{"formula": "interstitial H in amorphous InGaZnO4 (cooled at 3 K/ps)", "case": "168-atom sample no. 5", "xc": "DFT-r2SCAN", "remark": "a learned potential made the glass; the activation energy is too high, to judge by measurements", "activation energy for long-range migration out of the deepest trap site, charge +1 [eV]": 1.16}
{"formula": "interstitial H in amorphous In-Ga-Zn oxide (In:Ga:Zn = 3:1:1)", "case": "168-atom sample no. 6", "xc": "HISS", "remark": "a learned potential made the glass; the activation energy is too high, to judge by measurements", "activation energy for long-range migration out of the deepest trap site, charge +1 [eV]": 1.38}
{"formula": "oxygen vacancy (V_O) in amorphous indium gallium zinc oxide with In:Ga:Zn = 2:3:1", "case": "N = 174 atoms, sample 1", "xc": "HISS", "remark": "a learned potential made the glass; not checked against measurements", "activation energy for long-range migration out of the deepest trap site, charge +2 [eV]": 1.64}
{"formula": "oxygen vacancy (V_O) in amorphous indium gallium zinc oxide with In:Ga:Zn = 1:1:2", "case": "N = 162 atoms, sample 7", "xc": "DFT-r2SCAN", "remark": "a learned potential made the glass; not checked against measurements; corrected for the glass's own relaxation", "activation energy for long-range migration out of the deepest trap site, charge +2 [eV]": 1.38}
{"formula": "oxygen vacancy in amorphous Ga2O3", "case": "sample-averaged value", "xc": "HISS", "remark": "a learned potential made the glass; not checked against measurements", "activation energy for long-range migration out of the deepest trap site, charge +2 [eV]": 1.99}
{"formula": "interstitial H in amorphous Ga-Zn oxide (Ga:Zn = 5:1)", "case": "mean over samples", "xc": "DFT-HSE06", "remark": "a learned potential made the glass; the activation energy is too high, to judge by measurements", "activation energy for long-range migration out of the deepest trap site, charge +1 [eV]": 1.40}
{"formula": "interstitial H in amorphous In-Ga oxide (In:Ga = 1:1)", "case": "180-atom sample no. 4", "xc": "DD-PBE0", "remark": "a learned potential made the glass; the activation energy is too high, to judge by measurements", "activation energy for long-range migration out of the deepest trap site, charge +1 [eV]": 1.53}
{"formula": "an O vacancy in amorphous In-Ga-Zn oxide (In:Ga:Zn = 1:2:1)", "case": "171-atom sample no. 2", "xc": "DD-PBE0", "remark": "a learned potential made the glass; not checked against measurements; corrected for the glass's own relaxation", "activation energy for long-range migration out of the deepest trap site, charge +2 [eV]": 1.25}
{"formula": "an O vacancy in amorphous In-Ga oxide (In:Ga = 3:1)", "case": "180-atom sample no. 8", "xc": "DFT-r2SCAN", "remark": "a learned potential made the glass; not checked against measurements; corrected for the glass's own relaxation", "activation energy for long-range migration out of the deepest trap site, charge +2 [eV]": 1.37}
{"formula": "oxygen vacancy (V_O) in amorphous indium gallium zinc oxide with In:Ga:Zn = 1:3:6", "case": "N = 154 atoms, sample 3", "xc": "HISS", "remark": "a learned potential made the glass; not checked against measurements; the highest saddle's energy is only estimated", "activation energy for long-range migration out of the deepest trap site, charge +2 [eV]": 1.74}
{"formula": "V_O in a-In-Zn-O (In:Zn = 1:3)", "case": "N = 153 atoms, sample 2", "xc": "HISS", "remark": "a learned potential made the glass; not checked against measurements; the highest saddle's energy is only estimated", "activation energy for long-range migration out of the deepest trap site, charge +2 [eV]": 1.89}
{"formula": "interstitial H in amorphous In-Ga-Zn oxide (In:Ga:Zn = 1:4:1)", "case": "174-atom sample no. 5", "xc": "HSE06 (relaxed in HSE06)", "remark": "a learned potential made the glass; the activation energy is too high, to judge by measurements", "activation energy for long-range migration out of the deepest trap site, charge +1 [eV]": 1.56}
{"formula": "interstitial H in amorphous In-Ga-Zn oxide (In:Ga:Zn = 5:1:6)", "case": "mean over samples", "xc": "HISS", "remark": "a learned potential made the glass; the activation energy is too high, to judge by measurements", "activation energy for long-range migration out of the deepest trap site, charge +1 [eV]": 1.25}
{"formula": "hydrogen interstitial defect in amorphous In-Ga-Zn oxide of metal composition In:Ga:Zn = 2:1:1", "case": "sample-averaged value", "xc": "DD-PBE0", "remark": "a learned potential made the glass; the activation energy is too high, to judge by measurements", "activation energy for long-range migration out of the deepest trap site, charge +1 [eV]": 1.37}
{"formula": "oxygen vacancy (V_O) in amorphous indium gallium zinc oxide with In:Ga:Zn = 1:3:2", "case": "N = 168 atoms, sample 8", "xc": "HSE06 (relaxed in HSE06)", "remark": "a learned potential made the glass; not checked against measurements", "activation energy for long-range migration out of the deepest trap site, charge +2 [eV]": 1.64}
{"formula": "oxygen vacancy (V_O) in amorphous indium gallium zinc oxide with In:Ga:Zn = 10:1:1", "case": "sample-averaged value", "xc": "HISS", "remark": "a learned potential made the glass; not checked against measurements", "activation energy for long-range migration out of the deepest trap site, charge +2 [eV]": 1.41}
{"formula": "V_O in a-In-Zn-O (In:Zn = 1:5)", "case": "N = 150 atoms, sample 1", "xc": "DFT-HSE06", "remark": "a learned potential made the glass; not checked against measurements; corrected for the glass's own relaxation", "activation energy for long-range migration out of the deepest trap site, charge +2 [eV]": 1.15}
{"formula": "V_O in a-Ga-Zn-O (Ga:Zn = 1:1)", "case": "N = 162 atoms, sample 6", "xc": "HISS", "remark": "a learned potential made the glass; not checked against measurements", "activation energy for long-range migration out of the deepest trap site, charge +2 [eV]": 1.67}
{"formula": "interstitial H in amorphous In-Ga-O with an In/Ga atomic ratio of 2/1", "case": "N = 180 atoms, sample 1", "xc": "DFT-r2SCAN", "remark": "a learned potential made the glass; the activation energy is too high, to judge by measurements", "activation energy for long-range migration out of the deepest trap site, charge +1 [eV]": 1.41}
{"formula": "hydrogen interstitial defect in amorphous In-Ga-Zn oxide of metal composition In:Ga:Zn = 5:1:3", "case": "N = 168 atoms, sample 5", "xc": "HSE06 (relaxed in HSE06)", "remark": "a learned potential made the glass; the activation energy is too high, to judge by measurements", "activation energy for long-range migration out of the deepest trap site, charge +1 [eV]": 1.62}
{"formula": "interstitial H in amorphous In-Ga-Zn oxide (In:Ga:Zn = 2:1:2)", "case": "161-atom sample no. 7", "xc": "DFT-HSE06", "remark": "a learned potential made the glass; the activation energy is too high, to judge by measurements", "activation energy for long-range migration out of the deepest trap site, charge +1 [eV]": 1.42}